PBEsol + Landauer transport run on Ru substituting for Al at the Σ3 (111)[1-10] symmetric tilt grain boundary in CsCl-type RuAl, 1.62 solute atoms per nm² (remark: the same calculation in r2SCAN missed its lab check on pure metals' clean boundaries; may not be converged) finished: ΔγGB (specific resistance change from the clean GB) = -0.14 fΩ m², RA = 1.35 fΩ m², mean electron reflection probability = 65.3 %, area-normalised Landauer conductance, G/A = 0.4824 ×10¹⁵ S/m²
PBEsol + Landauer transport run on Zn at the Σ3 (112)[1-10] symmetric tilt grain boundary in fcc Cu, substituting for Cu, 6.39 solute atoms per nm² (remark: the same calculation in r2SCAN missed its lab check on pure metals' clean boundaries; may not be converged) finished: ΔγGB (specific resistance change from the clean GB) = 0.053 fΩ m², RA = 0.157 fΩ m², mean electron reflection probability = 15.0 %, area-normalised Landauer conductance, G/A = 0.9592 ×10¹⁵ S/m²
PBEsol + Landauer transport run on Ti at the (21-31) twin boundary in hcp Ru, substituting for Ru, 1.07 solute atoms per nm² (remark: the same calculation in r2SCAN missed its lab check on pure metals' clean boundaries; may not be converged) finished: ΔγGB (specific resistance change from the clean GB) = 0.026 fΩ m², RA = 0.793 fΩ m², mean electron reflection probability = 54.5 %, area-normalised Landauer conductance, G/A = 0.6873 ×10¹⁵ S/m²
LAK + Landauer transport run on C in bcc Mo (at the Σ3 (110) twist GB), interstitial segregant, 2.37 atoms/nm² of boundary (remark: the same calculation in r2SCAN missed its lab check on pure metals' clean boundaries; may not be converged) finished: ΔγGB (specific resistance change from the clean GB) = 0.135 fΩ m², RA = 0.926 fΩ m², mean electron reflection probability = 50.7 %, area-normalised Landauer conductance, G/A = 0.5477 ×10¹⁵ S/m²